Calculated properties

DFT-PBEsol gives Au6SrSi (space group R-3m) a density of states within about 0.2 eV of the Fermi level of 0.343 states/eV per atom.
DFT-r2SCAN predicts that the (010) surface plane of Au9Ti (space group C2/m) (8.0 Å thick layer) has a density of states within about 0.2 eV of the Fermi level of 0.572 states/eV per atom.
r2SCAN+D3(BJ)-ATM gives a sheet of RuLi2Br6 (space group P-31m) (1 ML) (remark: doubtful: the run may have ended in a false, metastable or unconverged electronic or spin state) a density of states within about 0.2 eV of the Fermi level of 0.497 states/eV per atom.
HSE03 gives a (001) film of Cu8AuNi2 (approximately 11 Å thick, indexed in the ordered unit cell, with Li on the outermost Cu sites) a density of states within about 0.2 eV of the Fermi level of 0.305 states/eV per atom.
DFT-HSE06 gives Ni2RhTe6 (space group P-31m) a density of states within about 0.2 eV of the Fermi level of 0.275 states/eV per atom.
DFT-r2SCAN gives the (111) surface plane of AuCu3-type Tl3Y (5.4 Å thick layer) (remark: doubtful) a density of states within about 0.2 eV of the Fermi level of 0.644 states/eV per atom.
DFT-HSE06 gives the (11-20) surface of Co4NiCu (space group P3m1) (7.4 Å film) (remark: doubtful: the run may have ended in a false, metastable or unconverged electronic or spin state) a density of states within about 0.2 eV of the Fermi level of 0.243 states/eV per atom, a spin polarisation near the Fermi level of 15.80 % and a largest spin moment on one atom of 2.184 μB.
DFT-PBEsol predicts that Ba2YS3 (space group P-3m1) has a density of states within about 0.2 eV of the Fermi level of 0.290 states/eV per atom, a shear modulus (Hill average) of 35.07 GPa, a Young's modulus (Hill average) of 88.45 GPa, an elastic constant C11 of 100.4 GPa, an elastic constant C12 of 30.98 GPa and an elastic constant C13 of 47.55 GPa.
MVS gives the (110) surface plane of PdNbTiHf (space group P4mm) (4.6 Å thick layer) a density of states within about 0.2 eV of the Fermi level of 1.153 states/eV per atom.
DFT (LDA) predicts that the (001) surface plane of Ti2CoS4 (space group C2/m) (10.2 Å thick layer) has a density of states within about 0.2 eV of the Fermi level of 0.573 states/eV per atom.
DFT-HSE06 gives the (100) surface plane of NbTa2Ge2 (space group P4/mbm) (10.2 Å thick layer) a density of states within about 0.2 eV of the Fermi level of 0.344 states/eV per atom.
DFT-r2SCAN gives the (11-20) surface plane of Al6Cu3Rh (space group P3m1) (8.3 Å thick layer) (remark: doubtful) a density of states within about 0.2 eV of the Fermi level of 0.269 states/eV per atom.